According to DFT-HSE06, Ga2AlSb3 (space group Cmc21) has a calculated band gap of 1.0 eV. At the PET-OMat-S (machine-learned potential) level, the HfCuSiAs (100) surface (space group P4/nmm, #129) (5.4 Å thick) shows a surface energy of 1.6 J/m2. At the rVV10 level, a 2D form of HfSn2S3Se3 shows an electron affinity of 5.6 eV. At the WC level, the Ni2MnGa (100) surface (space group I4/mmm, #139) (5.6 Å thick) shows a work function of 4.3 eV. According to DFT-r2SCAN, SrZnGa2 (space group Cmcm) has a lattice constant a of 4.718 Å, a lattice constant b of 10.68 Å, a lattice constant c of 6.737 Å, a density of 5.721 g/cm³, a mean distance to the nearest neighbour of 2.773 Å and a shortest distance between two atoms of 2.582 Å. According to MACE-MPA-0 (machine-learned potential), the RhAu8 (001) surface (space group I4/mmm, #139) (8.1 Å thick) has a surface energy of 1.0 J/m2. According to DFT-HSE06, ScInGaAlO6 (space group R3) has a mean electron mass of 0.36 m_e. At the HSE06+D3(BJ) level, a Si dopant on a Ga site in GaS2 (space group P-1, #2) (on 1 of 12 sublattice sites) shows a calculated widest gap near the Fermi level of 1.727 eV and a calculated gap between filled and empty levels of 0.000 eV. At the DFT-r2SCAN level, the GaAl2P2Sb (010) surface (space group Cm, #8) (4.0 Å thick) shows a surface energy of 0.6 J/m2. At the optB88-vdW level, a neutral Mg-on-Pt antisite (site 3 of 5) in Mg3Pt12Ag (space group P4/mmm, #123) (calculated in a cell of 32 atoms) shows a density of states within about 0.4 eV of the Fermi level of 0.739 states/eV per atom. According to BLYP, Rh substituting for Sn in ilmenite CdSnO3 (space group R-3) (1 in 8) (remark: doubtful: it includes the strain energy of another functional's geometry) has a substitution energy of 2.3 eV. According to DFT-PBEsol, K6Pt3Ge2C16N18 (space group C2/m, #12) (mid pair) has an interaction energy of the pair (negative for attraction) of -2.967 eV. At the DFT-r2SCAN level, a Sb dopant on a Te site in Zn4S3Te (space group Amm2, #38) (on 1 of 4 sublattice sites) shows a calculated gap between filled and empty levels of 0.000 eV. At the DFT-r2SCAN level, the V3W (001) surface (space group Cmcm, #63) (4.3 Å thick) shows a work function of 4.8 eV. At the OFR2 level, a neutral W-on-vanadium antisite in V2WB6 (space group P6/mmm, #191) (calculated in a cell of 27 atoms) shows a density of states within about 0.4 eV of the Fermi level of 0.455 states/eV per atom. According to DFT-PBEsol, CaSn2Ge2O9 (space group C2, #5) has an energy of mixing from CaGe4O9 and CaSn4O9 in the C2 structure of 44.39 meV/atom.